[r²SCAN+rVV10] Rb4Ge(P2S6)2 (C2/c): hole mass (along [10−1]) = 2.4 m_e, hole mass (at 26° from the normal to the bc plane) = 6.4 m_e, hole mass (along b) = 9.5 m_e
[r2SCAN meta-GGA] Ca3CuIrO6 (C2/c): hole mass (along b) = 1.9 m_e, hole mass (at 43° from the normal to the bc plane) = 5.5 m_e, hole mass (at 43° from c) = 7.4 m_e
[r2SCAN meta-GGA] monoclinic LiYO2: hole mass (at 5° from [101]) = 1.2 m_e, hole mass (along b) = 1.4 m_e, hole mass (at 4° from [10−1]) = 20 m_e
[r²SCAN+rVV10] Rb2LiVSe4 (Fddd): hole mass (along a) = 0.97 m_e, hole mass (along b) = 1.2 m_e
[r²SCAN+U] Cu2FeCrO4 (P-3m1): hole mass (in the ab plane) = 1.7 m_e, hole mass (along c) = 5.5 m_e
[r2SCAN meta-GGA] NaAcFeH6 (P3m1): hole mass (along c) = 3.0 m_e
[r²SCAN+rVV10] C18H18O2 (P-1): hole mass (at 24° from the normal to the bc plane) = 3.8 m_e, hole mass (at 20° from c) = 5.8 m_e
[r²SCAN+rVV10] Rb2LuScS4 (P-3m1): hole mass (in the ab plane) = 0.60 m_e
[r²SCAN+rVV10] ScAs3S6 (P21/m): hole mass (along b) = 0.91 m_e, hole mass (at 28° from c) = 1.1 m_e, hole mass (at 28° from the normal to the bc plane) = 2.5 m_e
[r²SCAN+rVV10] C30H22N2S6 (P-1): hole mass (at 5° from a) = 2.0 m_e, hole mass (at 8° from b) = 3.4 m_e, hole mass (normal to the ab plane) = 40 m_e
[r²SCAN+U] RbMgTiF6 (Imma): hole mass (along b) = 14 m_e
[r²SCAN+rVV10] Li3Pm2DyTe6 (C2/m): hole mass (normal to the ab plane) = 0.24 m_e, hole mass (along b) = 1.4 m_e, hole mass (along a) = 1.4 m_e
[r2SCAN meta-GGA] SrYAuS3 (P21/m): hole mass (along b) = 0.23 m_e, hole mass (along a) = 1.2 m_e, hole mass (normal to the ab plane) = 6.2 m_e
[r²SCAN+rVV10] alpha-P4S3I2: hole mass (at 18° from [110]) = 3.4 m_e, hole mass (at 33° from [1−10]) = 4.5 m_e, hole mass (at 2° from [1−11]) = 10 m_e
[r²SCAN+rVV10] C4H8AgFN8 (P-1): hole mass (at 5° from the normal to the bc plane) = 2.0 m_e, hole mass (at 23° from b) = 8.3 m_e, hole mass (at 13° from [011]) = 9.7 m_e
[r²SCAN+rVV10] BaSrCa2Sb2O (I4mm): hole mass (in the ab plane) = 0.22 m_e, hole mass (along c) = 5.7 m_e
[r²SCAN+U] Ag3UI2Cl6 (C2/m): hole mass (along b) = 1.0 m_e, hole mass (at 10° from [101]) = 1.6 m_e, hole mass (at 26° from c) = 4.5 m_e
[r²SCAN+rVV10] Tl3BiI4Br2 (C2): hole mass (at 3° from [101]) = 0.51 m_e, hole mass (along b) = 0.55 m_e, hole mass (at 6° from [10−1]) = 1.1 m_e
[r²SCAN+U+rVV10] K3AgMnCl6 (R-3c): hole mass (in the ab plane) = 9.8 m_e, hole mass (along c) = 11 m_e
[r²SCAN+rVV10] Sr2SnTe4 (Ama2): hole mass (along b) = 0.85 m_e, hole mass (along a) = 0.90 m_e, hole mass (along c) = 2.6 m_e
[r²SCAN+rVV10] C10H8HgI2N2S2 (C2/c): hole mass (along a) = 0.79 m_e, hole mass (along b) = 11 m_e
[r²SCAN+U] Ba2Co(PO4)2 (P21/c): hole mass (normal to the bc plane) = 41 m_e
[r²SCAN+U] Zn2MnTaO6 (P1): hole mass (at 9° from the normal to the ac plane) = 0.87 m_e, hole mass (at 13° from [10−1]) = 3.5 m_e, hole mass (at 7° from [101]) = 5.2 m_e
[r²SCAN+rVV10] PtI3 (C2/c): hole mass (at 4° from c) = 1.6 m_e, hole mass (along b) = 2.6 m_e, hole mass (at 4° from the normal to the bc plane) = 4.9 m_e